Simulation summary

1. the reaction SiH2Cl2* → SiH2Cl* + Cl* on Ni-terminated δ-Ni2Si(100) (axes b < a < c): rev-vdW-DF2 (remark: this method missed its lab check; it probably has a faster way to split) forward activation barrier from the adsorbed reactant 0.57 eV, saddle-point energy with respect to the gaseous reactant -1.28 eV
2. gaseous InMe2(NiPr2), name: (diisopropylamido)dimethylindium: ωB97X-D3(BJ) r(In-C) (center to ligand) 2.142 angstrom, d(In–N) 2.026 angstrom, C–In–C angle 127 °, minimum bond angle θ(C–In–N) 112 °, widest C–In–N angle 120 °
3. amorphous Al2O3 with 7.2 OH/nm², reaction O-H* + MoO2Cl2 → O-MoO2Cl* + HCl at a full inhibitor layer of benzotriazole (bound by benzotriazole + OH* → C6H4N3* + H2O; 3.6 per nm²), 1.11 nm² supercell: rev-vdW-DF2//r2SCAN+rVV10 (remark: not checked against measurements; one patch of a glass that a learned potential made; the slab has a lower form) apparent barrier (transition state vs. separated reactants) 1.15 eV, activation barrier from the adsorbed state 1.57 eV, adsorbed-product state energy with respect to the isolated reactants 0.66 eV, reaction energy to the fully separated products, referenced to the separated reactants 1.12 eV
4. single N-for-O substitution in an amorphous oxide with cation composition In:Ga:Zn = 1:4:1, mean over sites, EF = E_CBM, vs. ½N2 and ½O2: HISS (remark: a learned potential made the glass; not checked against measurements, and a related check on crystals missed) energy of formation for charge state +1 6.29 eV, energy of formation for charge state -1 3.34 eV
5. periodic (001) heterostructure of rutile-structured TiO2 and SnO2, 1 and 1 cation planes in turn, stress-free, space group Cmm2, the ideal rutile cell's axes a ≤ b: PBEsol on r2SCAN+rVV10 geometries (remark: not checked against measurements) average BEC of Sn along a 5.03 e, average Born dynamical charge of Sn along b 5.03 e, avg. Sn Born effective charge (BEC, cc component) 4.39 e, average BEC of Ti along a 4.97 e, average Born dynamical charge of Ti along b 4.97 e, avg. Ti Born effective charge (BEC, cc component) 7.05 e
6. bare Co(0001) surface, surface Co atom (bonded to 9 Co, and to 2 F of the adsorbate; 0.1 Å above the adsorbate-free surface's top heavy atom) beside reacted XeF2 (split into Xe (with no bond to the surface) and 2 × F (on Co)), areal coverage of 1.19 per square nanometer: PBEsol ΔSCF on r2SCAN+rVV10 geometries (remark: its lab check passed, but had no case like this; its calibration, in a metal, may not carry over; other products may be lower; about the mean of a spin-split line) Fermi-referenced Co 2p3/2 XPS binding energy calibrated to a single measured peak 778.14 eV
7. BH(a) → B(a) + H(a) on the Rh(111) surface predosed with fluorine to a coverage of 13.9 atoms/nm², surface cell area 1.01 nm²: r2SCAN+rVV10//rev-vdW-DF2 (remark: not checked against measurements; an adsorbed state may be short-lived; an adsorbed atom has sunk below the surface; the slab's lower magnetic state isn't used) ΔEr (each adsorbed species calculated separately) 1.65 eV
8. bare Ru(0001), C atom (bonded to 3 H and C; one of 3 alike) of intact adsorbed NEt3, coverage 0.99 per nm²: r2SCAN on r2SCAN+rVV10 geometries Bader effective charge of carbon in the ground state 0.00 e, spread of the C 1s initial-state shifts across like atoms (highest minus lowest) 0.17 eV
9. Ti5Si3 (space group P63/mcm), Co on Ti's site, the lowest of the inequivalent sites: r2SCAN (remark: not checked against measurements) E_sol(Co), μ_Co = E_bulk(Co), μ_Ti = E_bulk(Ti) 0.98 eV
10. non-crystalline In–Ga–Zn oxide with [In]:[Ga]:[Zn] = 2:1:3, Zn atom (bonded to 6 O at 1.98 to 2.38 Å), defect-free quenched configuration #2: LAK on r2SCAN geometries (remark: such values missed their lab check; a learned potential made the glass) ⁶⁷Zn quadrupolar coupling constant C_Q 19.5 MHz
11. In2O3(111) (bixbyite, clean surface), surface In atom (bonded to 5 O, and to Cl of the adsorbate; 0.9 Å below the adsorbate-free surface's top heavy atom; one of 2 alike) beside reacted MoO2Cl2 (split into ClMoO2 (on In and O) and Cl (on In)), areal coverage of 0.56 per square nanometer: PBEsol ΔSCF on r2SCAN+rVV10 geometries (remark: its lab check passed, but had no case like this; its calibration, in a metal, may not carry over; other products may be lower) In 3d5/2 BE (vs. E_vac of the adsorbate-free surface, one-point calibration to experiment) 449.33 eV
12. one Fe atom on free-standing monolayer 1H-MoTe2 with two Te vacancies, one in each face and as close as they can be, where it lands, in a periodic sheet of 61 atoms: r2SCAN+rVV10 energy of the highest occupied state referenced to the atom-side vacuum level -4.65 eV, absolute LUMO level on the vacuum scale, atom side -4.05 eV